Computed values

4H-silicon carbide (space group P63mc, hexagonal), P at the Si position neighboring a C-on-Si antisite defect, most stable configuration of each charge state by DD-r2SCAN (remark: not checked against measurements) -> V_rel (q = -1, E_F = VBM) -6.7 Å^3, trace of the relaxation volume tensor for q = -1, E_F at the CBM -7.2 Å^3, linear strain dependence of the formation energy under in-plane biaxial tension on (001), defect charge -1, Fermi level pinned at the valence band edge 137 meV/%, minimum ∂E_form/∂ε over orientations, uniaxial tension along [100] with lateral relaxation, charge state -1, Fermi level at E_v -20 meV/%, upper limit over orientations of the formation energy vs. tensile strain slope, uniaxial stress along [100], charge -1, Fermi energy at the valence band edge 176 meV/%
monoclinic hafnium oxide (space group P21/c, monoclinic), S at the O position neighboring C at the O position, most stable configuration of each charge state by HSE06 (remark: not checked against measurements) -> relaxation volume ΔV_rel of the 0 charge state 6.9 Å^3, slope of the defect formation energy versus biaxial strain in the (001) plane (tensile positive) for charge state 0 -228 meV/%, ∂E_form/∂ε for [100] uniaxial loading with free lateral relaxation, tensile strain positive, charge 0 -18 meV/%